{"compound": "WSSe", "system": "free-standing 2D crystal", "method": "DFT-PBEsol", "remark": "doubtful", "work function [eV]": 4.84}
{"compound": "HfNbS4", "system": "free-standing 2D crystal, uniaxial strain ε_xx = +1.2%, x ∥ shortest lattice vector", "method": "DFT-PBEsol", "work function [eV]": 5.46}
{"compound": "HfMoS4", "system": "sheet", "method": "DFT-HSE06", "remark": "doubtful: this k-mesh is coarse for a metal", "work function [eV]": 6.04}
{"compound": "Hg3Ga3Se2STe3", "system": "free-standing 2D crystal, constrained to the In3Ga3Se2STe3 lattice", "method": "DFT-PBE", "work function [eV]": 5.59}
{"compound": "AlSb", "system": "sheet, -1.5% uniaxial strain in its plane, at right angles to a shortest lattice vector", "method": "DFT-PBEsol", "work function [eV]": 4.22}
{"compound": "NbMoTe4", "system": "free-standing 2D crystal", "method": "DFT-r2SCAN", "work function [eV]": 5.00}
{"compound": "TaMoO4", "system": "free-standing 2D crystal, both in-plane lattice constants changed by +0.75%", "method": "DFT-PBEsol", "work function [eV]": 7.28}
{"compound": "C (carbon)", "system": "free-standing 2D crystal, both in-plane lattice constants changed by -1.5%", "method": "rSCAN", "remark": "doubtful", "work function [eV]": 4.19}
{"compound": "Ti2Te2P", "system": "sheet", "method": "DFT-PBEsol", "work function [eV]": 4.97}
{"compound": "La2O2In2Se3S", "system": "free-standing 2D crystal, constrained to the La2O2Bi2Se3S lattice", "method": "DFT-PBE", "work function [eV]": 6.13}
{"compound": "BiIn2SbTe6", "system": "sheet, +1% uniaxial strain along a shortest lattice vector", "method": "DFT-PBEsol", "remark": "doubtful", "work function [eV]": 5.26}
{"compound": "NbWTe4", "system": "free-standing 2D crystal", "method": "DFT-PBEsol", "work function [eV]": 5.01}
{"compound": "Nb3WS4Se4", "system": "free-standing 2D crystal, ε_yy = +3%, other strain components zero, y in-plane and ⊥ shortest lattice vector", "method": "WC", "remark": "doubtful", "work function [eV]": 5.63}
{"compound": "ordered PtS0.5Te0.5", "system": "free-standing 2D crystal, uniaxial strain ε_xx = +0.5%, x ∥ shortest lattice vector", "method": "DFT-r2SCAN", "remark": "doubtful", "work function [eV]": 4.71}
{"compound": "CrNbSe4", "system": "free-standing 2D crystal, both in-plane lattice constants changed by +2.4%", "method": "PW91", "remark": "doubtful", "work function [eV]": 5.52}
{"compound": "ordered MoSe0.5Te1.5", "system": "free-standing 2D crystal, both in-plane lattice constants changed by +0.75%", "method": "DFT (LDA)", "remark": "doubtful", "work function [eV]": 4.67}
{"compound": "TaS2 (tantalum(IV) sulfide)", "system": "free-standing 2D crystal, both in-plane lattice constants changed by +3%", "method": "DFT-PBEsol", "work function [eV]": 5.09}
{"compound": "NbWS4", "system": "free-standing 2D crystal", "method": "WC", "work function [eV]": 6.02}
{"compound": "NbW3S8", "system": "free-standing 2D crystal, uniaxial strain ε_xx = +2.4%, x ∥ shortest lattice vector", "method": "DFT-PBE", "work function [eV]": 5.77}
{"compound": "Ti2Sn2WSe10", "system": "free-standing 2D crystal", "method": "revPBE", "work function [eV]": 5.24}
{"compound": "VSe2 (vanadium diselenide)", "system": "free-standing 2D crystal", "method": "DFT-PBEsol", "work function [eV]": 5.06}
{"compound": "ZrSeTe", "system": "free-standing 2D crystal, uniaxial ΔL/L_0 = +0.8% along the in-plane direction orthogonal to a shortest lattice vector", "method": "DFT-PBE", "remark": "doubtful", "work function [eV]": 4.93}
{"compound": "TiMoTe4", "system": "free-standing 2D crystal, uniaxial strain ε_xx = -1%, x ∥ shortest lattice vector", "method": "DFT-PBEsol", "remark": "doubtful", "work function [eV]": 4.99}
{"compound": "ZnIn2S4 (indium zinc sulfide)", "system": "free-standing 2D crystal, uniaxial strain ε_xx = +3%, x ∥ shortest lattice vector", "method": "DFT-PBE", "remark": "doubtful", "work function [eV]": 6.71}
{"compound": "ordered Sn0.5Ge0.5Bi2Se4", "system": "free-standing 2D crystal, both in-plane lattice constants changed by +2.4%", "method": "DFT-PBEsol", "remark": "doubtful: the k-mesh, or the interpolation on it, may be too coarse", "work function [eV]": 5.66}
{"compound": "TiMoSe2Te2", "system": "free-standing 2D crystal", "method": "DFT-PBEsol", "work function [eV]": 4.68}
{"compound": "HfSnSe4", "system": "sheet", "method": "DFT-PBEsol", "work function [eV]": 5.78}
{"compound": "MnS", "system": "sheet", "method": "DFT-PBEsol", "work function [eV]": 4.88}
{"compound": "NbSnS2Se2", "system": "free-standing 2D crystal", "method": "DFT (LDA)", "remark": "doubtful", "work function [eV]": 5.49}
{"compound": "ZrSnSSe3", "system": "free-standing 2D crystal", "method": "vdW-DF-C09", "work function [eV]": 5.92}
{"compound": "VSnSe4", "system": "free-standing 2D crystal", "method": "DFT-PBE", "work function [eV]": 5.32}
{"compound": "Ta2SiS2", "system": "sheet", "method": "DFT-PBE", "work function [eV]": 5.18}